First-principles data

- SrLaF5 (C2/c, no. 15): r2SCAN average distance from Sr to its 8 nearest neighbors 2.603 angstrom
- BaSrB2S5 (P1, no. 1): r2SCAN (remark: doubtful: the result may have an error that comes from the set-up or the analysis) average distance from Sr to its 8 nearest neighbors 3.192 angstrom, average distance from Ba to its 8 nearest neighbors 3.186 angstrom